At the hybrid DFT (HSE06) level, a defect pair of Sc substituting for Hf and N substituting for O in polar orthorhombic HfO$_2$ in Pca2$_1$ (charge +3, spin 1/2, on the O site with 3 Hf at a mean 2.10 Å, about C1 symmetry, nucleus: O with 1 N at 1.34 Å, 1 Sc at 2.14 Å and 2 Hf at 2.36 to 2.81 Å, 1.34 Å from the atom with the most spin) (remark: the electron may be partly the host's own) shows a principal ¹⁷O hyperfine value (smallest in size) of 14.1 MHz, a principal ¹⁷O hyperfine value (middle in size) of 16.4 MHz, a principal ¹⁷O hyperfine value (largest in size) of -90.9 MHz and a core-polarization part of the isotropic ¹⁷O hyperfine coupling of 27.6 MHz.
At the HSE06 on r²SCAN geometries level, an O atom (bonded to 2 In and 1 Zn; 2.54 Å from the defect) at interstitial H (charge -1; as H on metal; nearest metals Zn at 1.6 Å, In at 1.9 Å, Zn at 2.7 Å, Zn at 3.0 Å and Zn at 3.1 Å) in amorphous In-Zn oxide (In:Zn = 1:3) (remark: such values missed their lab check; a learned potential made the glass; usually not the lowest form at this charge) shows a quadrupole coupling C_Q of ¹⁷O of 5.33 MHz.
At the r²SCAN-D4/SMD//B3LYP-D4 level, the aqueous cleavage of the Si-C bond of Si(OH)2-CH2 in the ring Si(OH)2CH2(SiH2CH2) (a cluster model of SiC or SiCO) by HF2⁻ (with 3 extra explicit water molecules and 1 M etchant, via an associative route) (remark: this method missed its lab check) shows a Gibbs energy barrier at 25 °C (largest rise from the reactants or any minimum reached first) of 69.2 kJ/mol and a log10 of the Eyring rate per bond in s⁻¹ (25 °C, 1 mol/L of etchant) of 0.7.
According to r²SCAN+rVV10 on r²SCAN geometries, interstitially incorporated Ca in amorphous Zn$_2$SiO$_4$ (defect charge 0, energetically preferred site of each cell, arithmetic mean over cells) (remark: not checked against measurements; a learned potential made the glass; charge or spin leaves the guest in some cells; the glass settled further in some cells) has a solution energy (against bulk Ca) of -3.28 eV and a solution energy (against a free Ca atom) of -5.51 eV.
According to optB88-vdW//rev-vdW-DF2, AlH$_2$I* dissociating to AlH$_2$* + I* on Al/Cu-terminated η2-CuAl(001) (b < c < a) (remark: this method puts whole depositions too far uphill) has a reaction energy (each species adsorbed separately) of -0.14 eV.
At the LDA on r²SCAN+rVV10 geometries level, the 10-cation-layer free-standing (110) slab of NaCl-type GaN (Fm-3m) (2×2 lateral supercell (A = 50 Å²), top and bottom surfaces each carrying 5 H$_2$O) (remark: the same calculation in r2SCAN+rVV10 missed its lab check; the bare film is only metastable) shows an energy change from the bare film (per H2O taken up, negative if favorable) of -3.001 eV.
According to r²SCAN+rVV10, the reaction Ge-O-H* + LaCp3 → Ge-O-La(C5H5)2* + CpH (next cycle's ligand exchange; following O-H* + GeCl4 → O-GeCl3* + HCl and then O-GeCl3* + H2O → O-GeCl2(OH)* + HCl and then O-GeCl2(OH)* + H2O → O-GeCl(OH)2* + HCl and then O-GeCl(OH)2* + H2O → O-Ge(OH)3* + HCl; the grafted Ge is bonded to one O of the surface) on hydroxylated α-cristobalite SiO$_2$(101) (single silanols, 4.9 OH/nm²) (slab area 1.63 nm² per cell) has a H-C distance at the transition state (a bond that the reaction forms) of 1.33 Å, a La-O distance at the transition state (a bond that the reaction forms) of 2.35 Å, a O-H distance at the transition state (a bond that the reaction breaks) of 1.32 Å, a La-C distance at the transition state (a bond that the reaction breaks, shortest of 5) of 2.98 Å, a La-C distance at the transition state (a bond that the reaction breaks, longest of 5) of 3.10 Å and a lower bound on the transition state's imaginary frequency of 965 cm-1.
At the r²SCAN+rVV10//rev-vdW-DF2 level, SiCl$_4$* dissociation to SiCl$_3$* + Cl* on the Ni/Si termination of NiSi(111), Cl-precovered at 6.9 nm⁻² (cell cross-section 1.16 nm^2) (remark: the same calculation in rev-vdW-DF2 missed its lab check on clean surfaces' barriers; the saddle has no imaginary mode on a rigid slab; the saddle is mainly another motion than the bond's breaking) shows an activation barrier from the adsorbed reactant of 2.23 eV, an energy of the transition state relative to the gas-phase reactant of 1.83 eV and an energy of the transition state less that on the clean surface, both relative to the gas of 1.66 eV.